Simulation summary

Q: What does r2SCAN give for Ti2CuAl2 (R3m) (uniaxial ε_[0001] = +2%, ε_⊥ = 0)?
A: The DOS near E_F (about ±0.2 eV) is 0.718 states/eV per atom, the energy relative to the unstrained structure is 4.950 meV/atom and the uniaxial stress (tension positive) is 4.902 GPa.

Q: What does PET-OMat-S (machine-learned potential) give for HfRhP (Pnma)?
A: The lowest zone-center optical phonon frequency (negative if imaginary) is 105.0 cm-1.

Q: What does r2SCAN give for NiAlAsSe (R3m)?
A: The K_0 is 77 GPa.

Q: What does r2SCAN give for MoP2 (C2/m) (ε_[001] = -1.2%, uniaxial)?
A: The maximum first-shell Mo–neighbour separation r_max is 3.180 Å and the average transverse strain is 0.352 %.

Task: estimate the BEEF-vdW result for Ru4NiCu3Al8 (Amm2) ((010)-plane biaxial strain: +0.5%).
Answer: DOS near E_F (about ±0.4 eV) 0.345 states/eV per atom

Task: estimate the r2SCAN result for Zr3NbN (Pm-3m).
Answer: DOS near E_F (about ±0.2 eV) 0.571 states/eV per atom, Hill-averaged shear modulus G_H 82.04 GPa, E_VRH 209.4 GPa, C11 241.3 GPa, C12 113.5 GPa and C44 96.95 GPa

Task: estimate the PBEsol+SOC result for NpNi2Ge2 (P4/mmm) (ε_[001] = +1.5%, uniaxial).
Answer: magnetization M 0.01 μB/atom

Task: estimate the PBEsol result for KLaSe2 (R-3m) (on the lattice of KSmSe2).
Answer: ⟨d_NN⟩ 3.032 Å and average La-site bond length (6 nearest neighbors) 2.962 Å